Simulation summary

rhombohedral ZrSi$_{4}$C$_{5}$ (R3m) / GFN1-xTB (tight binding) (remark: doubtful) / direction-averaged hole mass m$_{h}$ (harmonic mean): 1.260 m_e
W4SeS7 (Cm), -0.8% biaxial strain in the (100) plane / PBE+D3(BJ) / direction-averaged hole mass m$_{h}$ (harmonic mean): 0.695 m_e / E$_{strain}$: 2.220 meV atom⁻¹ / mean in-plane normal stress in the tension-positive convention: -2.415 GPa
rhombohedral Y$_{2}$O$_{3}$ (R$\bar{3}$c) / DFT (r2SCAN) (remark: doubtful) / direction-averaged hole mass m$_{h}$ (harmonic mean): 2.401 m_e
rhombohedral Ba$_{3}$AsPO$_{8}$ (R3m), +4.5% [0001] uniaxial strain, lateral dimensions fixed / DFT-PBE (remark: doubtful) / direction-averaged hole mass m$_{h}$ (harmonic mean): 3.170 m_e
rhombohedral BiSbO$_{3}$ (R$\bar{3}$) / DFT-PBEsol / direction-averaged hole mass m$_{h}$ (harmonic mean): 1.251 m_e
tetragonal PbCd$_{4}$S$_{4}$Se (I$\bar{4}$m2), under biaxial strain of +1.5% in the (100) plane / DFT (LDA) (remark: doubtful) / direction-averaged hole mass m$_{h}$ (harmonic mean): 1.447 m_e
trigonal Zn$_{2}$NiO$_{3}$ (P$\bar{3}$m1) / DFT (r2SCAN) / direction-averaged hole mass m$_{h}$ (harmonic mean): 1.461 m_e / maximum local spin moment: 1.632 Bohr magnetons
tetragonal SnSi$_{4}$C$_{5}$ (I$\bar{4}$m2) / DFT (r2SCAN) (remark: doubtful) / direction-averaged hole mass m$_{h}$ (harmonic mean): 0.515 m_e
trigonal Ga$_{4}$TeSe$_{3}$ (P3m1), at p = 1 GPa / PBE+D3(BJ) / direction-averaged hole mass m$_{h}$ (harmonic mean): 0.137 m_e
orthorhombic GeSi$_{4}$C$_{5}$ (Imm2), same cell size and shape as SnSi$_{4}$C$_{5}$ / DFT (r2SCAN) / direction-averaged hole mass m$_{h}$ (harmonic mean): 0.517 m_e
hexagonal SiSb$_{2}$O$_{7}$ (P6$_{3}$/m) / DFT (r2SCAN) (remark: doubtful) / direction-averaged hole mass m$_{h}$ (harmonic mean): 3.016 m_e
monoclinic NbVO$_{5}$ (Cm), shear strain of +2.25% between the [010] and [100] directions / DFT-PBE (remark: doubtful) / direction-averaged hole mass m$_{h}$ (harmonic mean): 2.228 m_e
defect chalcopyrite CdGa2Se4 (I-4) / DFT-PBEsol / direction-averaged hole mass m$_{h}$ (harmonic mean): 0.268 m_e
W3MoSe8 (P-6m2), +3% uniaxial strain along [11-20] / GFN1-xTB (tight binding) / direction-averaged hole mass m$_{h}$ (harmonic mean): 0.762 m_e / E$_{strain}$: 7.954 meV atom⁻¹ / σ (uniaxial, tension positive): 4.293 GPa
rhombohedral Zn$_{5}$STe$_{4}$ (R3m) / DFT-PBEsol / direction-averaged hole mass m$_{h}$ (harmonic mean): 0.195 m_e
trigonal Te (P3121), +2% biaxial strain in the (0001) plane, other dimensions held / DFT (r2SCAN) (remark: doubtful) / direction-averaged hole mass m$_{h}$ (harmonic mean): 0.351 m_e [expt.: unstrained Te (P3121): hole mass 0.19 m_e]
Zr2SnSiO8 (I-4m2), +2% biaxial strain in the (001) plane, other dimensions held / DFT-PBEsol / direction-averaged hole mass m$_{h}$ (harmonic mean): 3.376 m_e
tetragonal BaSrCa$_{2}$Ti$_{4}$O$_{12}$ (I4/mmm), under biaxial strain of +3% in the (001) plane / DFT-PBE (remark: doubtful) / direction-averaged hole mass m$_{h}$ (harmonic mean): 1.260 m_e / E$_{strain}$: 21.76 meV atom⁻¹
rhombohedral GaAlN$_{2}$ (R3m), under biaxial strain of +1% in the (0001) plane / DFT (LDA) / direction-averaged hole mass m$_{h}$ (harmonic mean): 0.497 m_e / E$_{strain}$: 3.187 meV atom⁻¹ / mean in-plane normal stress in the tension-positive convention: 4.665 GPa
rhombohedral Sc$_{2}$O$_{3}$ (R$\bar{3}$c) / DFT-PBEsol (remark: doubtful) / direction-averaged hole mass m$_{h}$ (harmonic mean): 1.329 m_e
monoclinic GeSi$_{5}$N$_{8}$ (Pm), under biaxial strain of -2% in the (010) plane / rev-vdW-DF2 / direction-averaged hole mass m$_{h}$ (harmonic mean): 0.990 m_e
wurtzite SnC (P6$_{3}$mc), under biaxial strain of +1.5% in the (0001) plane, other dimensions fixed / DFT-PBEsol / direction-averaged hole mass m$_{h}$ (harmonic mean): 0.198 m_e / E$_{strain}$: 7.556 meV atom⁻¹ / mean in-plane normal stress in the tension-positive convention: 4.872 GPa
tetragonal La$_{2}$ScAlO$_{6}$ (P4/mmm) / DFT (r2SCAN) / direction-averaged hole mass m$_{h}$ (harmonic mean): 0.767 m_e
MoWSSe3 (P3m1), -3% uniaxial strain along [0001] / GFN1-xTB (tight binding) (remark: doubtful: it relaxed to a cell whose proportions differ from the given one's by over 8%) / direction-averaged hole mass m$_{h}$ (harmonic mean): 0.544 m_e / E$_{strain}$: 5.297 meV atom⁻¹ / σ (uniaxial, tension positive): -3.281 GPa